First-principles data

- La,Ti-codoped polar orthorhombic (Pca2_1) Hf₀.₅Zr₀.₅O₂ with La on 6.25% and Ti on 3.12% of the cation sites and compensating vacancies on 1.56% of the O sites, stress-free, one quasi-random Zr15Hf14La2TiO63 cell, uniform polarization reversal with oxygen crossing the cation planes, through Pbcm: r2SCAN+rVV10 (remark: this method missed its lab check; real films switch at far lower fields) intrinsic coercive field from the path's steepest slope (forward) 14.5 MV/cm, intrinsic coercive field from the path's steepest slope (backward) 14.8 MV/cm